Calculated properties

Formula; Symmetry; System; Theory; Remark; Result
GaN(10-10) slab with each top Ga terminated by a single NH2 and each top N by a single H; -; "surface Ga atom (bonded to 3 N, and to C of the adsorbate; 1.7 Å below the adsorbate-free surface's top heavy atom) beside reacted CO (turned into CH2NO (with NH2 from the slab, on Ga)), adsorbate coverage of 1.01 per nm²"; r²SCAN on r²SCAN+rVV10 geometries; other products may be lower; "Bader charge on Ga in the ground state 1.50 e; Bader charge of Ga with the core hole (hole charge included) 1.78 e"
amorphous ternary oxide containing indium and gallium in a mole ratio of 2 to 1; -; "O atom (bonded to 3 In and 1 Ga; 2.93 Å from the defect) at interstitial H (charge +1; as a hydroxyl; nearest metals In at 2.5 Å, In at 2.5 Å, In at 2.8 Å, In at 3.0 Å and In at 3.1 Å)"; LAK on r²SCAN geometries; "such values missed their lab check; a learned potential made the glass"; ¹⁷O C_Q 1.91 MHz
perovskite BaTiO3 with 2 Y for Ba and 2 Al for Ti in 8 formula units; -; one quasi-random cell, stress-free, space group Cm, pseudocubic axes a ≤ b ≤ c; GGA-PBEsol; "the same calculation in PBEsol on the r2SCAN+rVV10 structure missed its lab check; its symmetry isn't settled"; "optical relative permittivity parallel to a 5.75; ε∞ along b 5.75; c-axis electronic dielectric constant 5.45"
protolytic elimination of HF from WO(NH2)3F + NH3 to form WO(NH2)4 in the gas phase; -; -; transition-state theory with Eckart tunneling on CCSD(T)//ωB97X-D3(BJ); "the same calculation in ωB97M-V missed its lab check on rates; its basis overbinds saddles with such heavy atoms, so the barrier is probably too low"; "log10 of the high-pressure-limit rate constant (cm³ molecule⁻¹ s⁻¹) at 100 °C -24.8; log10 of the high-pressure-limit rate constant (cm³ molecule⁻¹ s⁻¹) at 200 °C -22.1; log10 of the high-pressure-limit rate constant (cm³ molecule⁻¹ s⁻¹) at 300 °C -20.5; log10 of the high-pressure-limit rate constant (cm³ molecule⁻¹ s⁻¹) at 400 °C -19.4"
layer of atomic N on the (100) facet of Cu; -; 5.1 at./nm² of N; rev-vdW-DF2; "this method missed its lab check on pure metals; metastable, as a structure with two adatoms bonded lies lower"; mean adsorption energy per adsorbed N atom with respect to gaseous NH3 minus 3/2 H2, negative = exothermic 1.29 eV
cubic In2O3; -; Ga(In) center, In site with S6 symmetry, charge state +2; PBEsol (partly with r²SCAN force constants) + T-matrix; "not checked against measurements; the defect's scattering is probably a little low; a charged defect's resonance can depend on the cell's size; rough, as an atom is too loosely held to be harmonic"; first (lowest) phonon-scattering resonance frequency, from phase shifts, whether sharp or broad 2.1 THz
hydroxyl-terminated α-Al2O3(0001) at a bridging OH coverage of 15.3 nm⁻²; -; "S atom (in a molecule with no bond to the surface; bonded to H and C; accepting an H bond from O, donating an H bond to O) of intact adsorbed PhSH, adsorbate coverage of 0.73 per nm²"; PBEsol ΔSCF on r²SCAN+rVV10 geometries; not checked against measurements; core-level S 2p3/2 binding-energy shift (relative to S bonded to H and C in gaseous PhSH) -1.54 eV
(2×1) Si(001) with H termination everywhere else; -; "band of the Si-Si stretch of SiH2 bonded to two Si (mixed with the Si-Si stretch of SiH3 bonded to Si; one mode per cell) at the reacting site after the step Si2H6(g) → Si2H5* + H* (at the two atoms of one dimer (bare Si and bare Si)), A_cell = 2.4 nm²"; GGA-PBEsol; the product may have lower forms; ν̃_harm 460 1/cm
am-Ga2O3; -; "O atom (neighbours Ga at 1.81 Å (which has 4 O), Ga at 1.86 Å (5 O), Ga at 2.08 Å (4 O); 2.18 Å from the defect) at an O vacancy (charge 0; the missing O was bonded to 3 Ga; nearest metals Ga at 1.4 Å, Ga at 1.7 Å, Ga at 2.3 Å, Ga at 3.0 Å and Ga at 3.6 Å)"; LAK on r²SCAN geometries; "such values missed their lab check; a learned potential made the glass"; "¹⁷O C_Q 3.86 MHz; asymmetry parameter of the nuclear quadrupole interaction 0.69"
single S atom on free-standing single-layer 1H-WSe2 with a monovacancy in the upper Se plane; -; permeation TS; r²SCAN+rVV10; bonds of the sheet break open; "deformation energy E_def of the sheet 4.00 eV; net spin moment 0.00 Bohr magnetons"
In_Hf near the a-HfO2/a-In3GaZn2O8 interface; -; interface 2, depth 2.1 Å into a-HfO2, 7 oxygen neighbors; HSE; "one site in one model; this method missed its lab check"; Fermi-contact term A_iso for O-17, atom of highest spin density, q = 0 -48.0 MHz
gaseous AlCl3(AsH3); -; name: (arsine)trichloroaluminium; binary-encounter-Bethe (BEB) theory on G0W0 levels//ωB97X-D3(BJ); not checked against measurements; electron energy E_max at peak ionization cross section 64 eV
monoclinic HfO2; P21/c; Ti on Hf's site next to interstitial N, net spin 1 μB at charge +2 and 0 μB at charge +1; DD-r²SCAN; "a lower electronic state was found; the host also self-traps holes; such barriers missed their lab check, and real ones can be far lower"; "classical barrier to hole trapping by the defect in charge state +1, from configuration-coordinate curves 0.07 eV; Marcus-theory energy barrier to hole capture, initial charge +1 0.01 eV"
pristine (10-10)-oriented slab of wurtzite-phase ZnO; -; "surface Zn atom (bonded to 3 O, and to C of the adsorbate; 0.2 Å above the adsorbate-free surface's top heavy atom) beside the adsorbed product of the step AlMe3 → AlMe2* + Me*, adsorbate coverage of 0.75 per nm²"; PBEsol ΔSCF on r²SCAN+rVV10 geometries; "its lab check passed, but had no case like this; its calibration, in a metal, may not carry over; the product may have lower forms"; Zn 2p3/2 binding energy (referenced to the vacuum level of the adsorbate-free surface, calibrated to one measured line) 1025.96 eV
α-Ga2O3 (R-3c) containing 1.3×10²¹ cm⁻³ substitutional Ce on Ga sites (3.12% site fraction); -; neutral dopants arranged periodically, fixed undoped r2SCAN cell, without spin-orbit interaction; LAK on r²SCAN geometries; "not checked against measurements; dopant states pin the Fermi level, so the carrier count is an estimate; the valence band edge is ill-defined"; "computed mean height above the valence band edge of the majority-spin impurity band in the forbidden gap 0.17 eV; computed E_min − E_VBM for the majority-spin impurity band in the gap 0.02 eV; computed in-gap IB maximum, E_max − Ev (majority spin) 0.26 eV; filling fraction of the dopant-induced majority-spin band in the gap 100 %; degree of localisation on Ce of the majority-spin impurity band in the gap 7 %; in-gap IB weight on the NN atoms of Ce (majority spin, ↑) 44 %"
OH* on CO-precovered Mo(110), 7.1 CO nm⁻²; -; lateral cell area: 1.12 nm²; rev-vdW-DF2; -; "net Bader charge of the adsorbate -0.57 e; change in work function due to adsorption -0.28 eV; highest-frequency harmonic mode of the adsorbate 3541 1/cm"
dissociation of TiBr4* into TiBr3* and Br* on the Si-terminated C54 TiSi2(111) surface precovered with 17.6 H atoms/nm²; -; lateral cell area: 1.36 nm²; harmonic transition-state theory on RPBE//rev-vdW-DF2; "the surface itself rearranges; an adsorbed state may be short-lived; the layer has a lower arrangement that the search missed; the search may have missed a lower arrangement of the layer; may include a further rebuilding of the surface; may be too fast, as any rise to the separated fragments isn't counted; the reactant is unbound in this method, so this means little"; "log₁₀ of the forward rate constant kf (s⁻¹) at 200 °C 1.0; log₁₀ of the forward rate constant kf (s⁻¹) at 300 °C 3.0; log₁₀ of the forward rate constant kf (s⁻¹) at 400 °C 4.4"
amorphous phase of In-Ga-Zn-O with 3:2:1 cation stoichiometry; -; "O atom (bonded to 3 In and 1 Ga; 2.80 Å from the defect) at an O vacancy holding one H (charge +1; as H on metal; the missing O was bonded to 1 Ga and 3 Zn; nearest metals Ga at 1.8 Å, Zn at 2.1 Å, Zn at 2.4 Å, Zn at 2.5 Å and In at 3.2 Å)"; r²SCAN; "such values missed their lab check; a learned potential made the glass"; "¹⁷O C_Q 2.75 MHz; asymmetry parameter of the nuclear quadrupole interaction 0.43"
wurtzite AlN; P63mc; Sc on Al's site next to Si on Al's site, charge 0, spin 1/2, about C1 symmetry, nucleus: Sc with 4 N at 2.05 to 2.13 Å, part of the defect and with the most spin; PBEsol on HSE06 geometries; not checked against measurements; e²qQ/h of ⁴⁵Sc -17.3 MHz
clean In0.5Ga0.5As(110) surface; -; O atom (bonded to 2 H, and to Ga of the surface) of intact adsorbed H2O, adsorbate coverage of 0.69 per nm²; HSE06 ΔSCF on r²SCAN+rVV10 geometries; "its lab check passed, but had no case like this; the alloy is an ordered stand-in"; O 1s binding energy (referenced to the vacuum level of the adsorbate-free surface, calibrated to one measured line) 538.49 eV
supported cluster of 4 zinc atoms on bare β-Si3N4(0001); -; lowest-energy flat-lying configuration; r²SCAN+rVV10; the surface is metastable, as it has a lower form; "shortest Zn-Zn distance in the cluster 2.40 angstrom; distance to the nearest surface N atom 1.94 angstrom; sum of the Bader charges of the cluster atoms 1.50 e; net spin magnetisation of the cluster by Hirshfeld partitioning 0.0 Bohr magnetons; adhesion energy relative to the free cluster frozen in its supported geometry (positive = bound) 7.69 eV"
Ge(111), with one H on each top Ge atom; -; ordered monolayer of the alkene C12H7F17 (Ge-H* + R-CH=CH2 → Ge-CH2CH2R*, R = 1H,1H,2H,2H-perfluorodecyl), 2.89 molecules per nm², 2 per cell; rev-vdW-DF2; -; "N_gauche in the tails 0 per cell; mean count of surface attachment bonds 1 per molecule; average C–Ge bond length (molecule–surface) 2.01 angstrom"
V_N–O pair near the SiO2/GaN(1-100) heterointerface; -; at a depth of 0.5 Å in the GaN from interface 1; r²SCAN; "one site in one model; the same calculation in HSE06 missed its lab check"; ε(+1/-1) − E_VBM, GaN 2.35 eV
unsupported 8-cation-layer Hf0.5Zr0.5O2 (100) slab cleaved from the tetragonal P42/nmc phase; -; Miller indices referred to a 3.6 × 3.6 × 5.2 Å cell, alternating Hf and Zr planes, 1 HF adsorbed per 37 Å² cell on each surface; r²SCAN+rVV10; "not checked against measurements; it may have no barrier to the lower form; sensitive to the arrangement of H; only metastable"; abs(E_vac(top face) − E_vac(bottom face)) 0.00 eV